First-principles data

DD-PBE0 run on oxygen vacancy in amorphous mixed In–Ga oxide, metal ratio In:Ga = 1:1, site-averaged value (remark: a learned potential made the glass; not checked against measurements; some of its traps are shallow in r2SCAN, and may ionise in a larger cell) finished: transition level below conduction band (+2/0) = 0.08 eV
hybrid DFT (HSE06) run on Cl on O's site in amorphous InGaZnO4 (cooled at 270 K/ps), mean over sites (remark: a learned potential made the glass; not checked against measurements; some of its traps are shallow in r2SCAN, and may ionise in a larger cell) finished: transition level below conduction band (+1/-1) = -0.52 eV
dielectric-dependent range-separated hybrid r²SCAN run on Mn_B in free-standing monolayer h-BN (remark: the conduction band edge is a weakly bound state; such values missed their lab check) finished: transition level below conduction band (+1/0) = 5.94 eV, transition level below conduction band (0/-1) = 3.20 eV
DFT (r2SCAN) run on interstitial O in amorphous Ga-Zn oxide (Ga:Zn = 1:2), at a site where it rests at charge 0 as a peroxide ion, with O bonded to Ga at 1.89 Å, Zn at 1.98 Å, and O bonded to Zn at 1.96 Å, Zn at 1.98 Å (remark: a learned potential made the glass; not checked against measurements, and a related check on crystals missed; a single hole may be bound too weakly; one site in one model; includes a lasting rearrangement of the glass; a lower form of another sort isn't counted) finished: transition level below conduction band (-1/-2) = 1.42 eV, transition level above valence band (-1/-2) = 0.27 eV
HSE06 (relaxed in HSE06) run on interstitial O in amorphous In-Ga-Zn oxide (In:Ga:Zn = 5:1:6), mean over sites (remark: a learned potential made the glass; not checked against measurements, and a related check on crystals missed) finished: transition level below conduction band (0/-1) = 0.26 eV
DFT (r2SCAN) run on amorphous gallium zinc oxide (1:1 Ga:Zn) with one O replaced by N, 3-fold O site, pre-defect distances 1.85/1.89 Å to Ga and 1.97 Å to Zn (remark: a learned potential made the glass; not checked against measurements, and a related check on crystals missed; the RPA puts such levels lower in energy; one site in one model; includes a lasting rearrangement of the glass) finished: transition level below conduction band (+1/-1) = 1.43 eV
DD-RSH-CAM run on molybdenite (MoS2) in P6_3/mmc, Hf_{Mo} defect (remark: spin-orbit coupling matters here, and is left out; less sure for a partly filled d or f shell) finished: transition level below conduction band (-1/-2) = 0.65 eV
hybrid DFT (HSE06) run on O interstitial in an amorphous In-Ga mixed oxide (In:Ga = 1:5 by moles of metal), at a site where it rests at charge 0 as a peroxide ion, with O bonded to Ga at 1.86 Å, Ga at 2.35 Å, and O bonded to Ga at 2.04 Å, Ga at 2.19 Å, In at 2.32 Å (remark: a learned potential made the glass; not checked against measurements, and a related check on crystals missed; a single hole may be bound too weakly; one site in one model; includes a lasting rearrangement of the glass) finished: transition level below conduction band (0/-1) = 0.92 eV, transition level below conduction band (-1/-2) = 1.81 eV, transition level above valence band (0/-1) = 2.34 eV, transition level above valence band (-1/-2) = 1.45 eV
HISS run on amorphous indium gallium zinc oxide (In:Ga:Zn = 1:1:4 in atomic ratio) with interstitial oxygen, site hosting a peroxo group at defect charge 0, one O having Zn and In neighbors at 2.00 and 2.20 Å respectively, its partner two Zn at 1.97 and 1.99 Å (remark: a learned potential made the glass; not checked against measurements, and a related check on crystals missed; a single hole may be bound too weakly; one site in one model; includes a lasting rearrangement of the glass; a lower form of another sort isn't counted) finished: transition level below conduction band (0/-1) = 0.95 eV, transition level below conduction band (-1/-2) = 1.78 eV, transition level above valence band (0/-1) = 2.35 eV, transition level above valence band (-1/-2) = 1.52 eV
HISS run on interstitial O2 in amorphous In-Ga-O (In:Ga = 3:1), averaged over sites lining the voids (remark: a learned potential made the glass; not checked against measurements, and a related check on crystals missed) finished: transition level below conduction band (0/-2) = 0.90 eV, transition level below conduction band (0/-1) = 1.15 eV, transition level below conduction band (-1/-2) = 0.69 eV
hybrid DFT (HSE06) run on rhombohedral AlF3, Sb_{Al} defect (remark: a charge may not be stable; the host's gap may be too narrow) finished: transition level below conduction band (-2/-3) = 0.09 eV
HISS run on interstitial O2 in a-InGaZnO with In:Ga:Zn = 2:1:3, next to a void, where at charge 0 it settles as molecular O2 in the triplet state, one O lacking metal bonds and the other forming a 2.39 Å bond to Zn (remark: a learned potential made the glass; not checked against measurements, and a related check on crystals missed; one site in one model; includes a lasting rearrangement of the glass) finished: transition level below conduction band (0/-2) = 1.24 eV, transition level below conduction band (0/-1) = 1.35 eV, transition level below conduction band (-1/-2) = 1.12 eV
DD-PBE0 run on interstitial H in amorphous Sn-Zn oxide (Sn:Zn = 1:2), mean over sites (remark: a learned potential made the glass; not checked against measurements; some of its traps are shallow in r2SCAN, and may ionise in a larger cell) finished: transition level below conduction band (+1/-1) = -0.17 eV, transition level below conduction band (+1/-1, after any downhill hop at each charge) = -0.20 eV, transition level below conduction band (+1/-1, counting only the hydride at -1) = -0.50 eV
DD-RSH-CAM run on quartz-type GeO2, In_{Ge} defect (remark: the host's gap may be too wide; this method missed its lab check) finished: transition level below conduction band (0/-1) = 4.74 eV
DD-PBE0 run on self-trapped holes (a peroxide at charge +2) in amorphous In-Ga-Zn oxide (In:Ga:Zn = 2:3:1), on atoms no more than a few Å from an O site at the VB top that originally had 1.90 Å Ga–O, 1.96 Å Zn–O and 2.09 Å In–O bonds (remark: a learned potential made the glass; not checked against measurements, and a related check on crystals missed; one site in one model) finished: transition level below conduction band (+2/0) = 2.02 eV, transition level above valence band (+2/0) = 1.82 eV
HSE06 (relaxed in HSE06) run on amorphous indium gallium zinc oxide (In:Ga:Zn = 1:1:2 in atomic ratio) with interstitial oxygen, where the defect of charge 0 is a peroxide species, first O coordinated to Ga at 1.89 and 1.97 Å, second to Zn at 2.10 Å and In at 2.14 Å (remark: a learned potential made the glass; not checked against measurements, and a related check on crystals missed; one site in one model; includes a lasting rearrangement of the glass; a lower form of another sort isn't counted) finished: transition level below conduction band (-1/-2) = 1.78 eV, transition level above valence band (-1/-2) = 0.85 eV